Computed values

Calculations on a substitutional Zn atom complexed with a substitutional C atom in diamond cubic Si (total spin moment of 2 μB in the 0 charge state and 1 μB in the -1 charge state) with HSE (remark: the spin is unsure) yield an acceptor level (0/-) above Ev of 0.35 eV and an acceptor level (0/-) below Ec of 0.79 eV.

Calculations on Hg on Zr's site in monoclinic ZrO2 (P21/c) (net spin 1 μB at charge -3 and 0 μB at charge -4) with DD-r²SCAN (remark: one charge is never the lowest (negative U); it has rearranged away from the named sites) yield a transition level (3-/4-) above Ev of 4.13 eV and a transition level (3-/4-) below Ec of 1.88 eV.